Computed values

Task: estimate the r2SCAN meta-GGA result for Ba2CdF6 (barium cadmium fluoride) (Immm) (remark: without LO-TO splitting).
Answer: highest zone-center phonon frequency 350 cm⁻¹

Task: estimate the GGA-PBEsol result for Tl2GeClBr3 (Immm) (remark: without LO-TO splitting).
Answer: highest zone-center phonon frequency 129 cm⁻¹

Task: estimate the r2SCAN meta-GGA result for Ga2Al3P3As2 (R3m) (+1% (0001) biaxial strain, out-of-plane dimension fixed) (remark: without LO-TO splitting).
Answer: highest zone-center phonon frequency 448 cm⁻¹

Task: estimate the r2SCAN meta-GGA result for intermetallic Ag2Rh5 (I4/mmm) (remark: without LO-TO splitting).
Answer: highest zone-center phonon frequency 233 cm⁻¹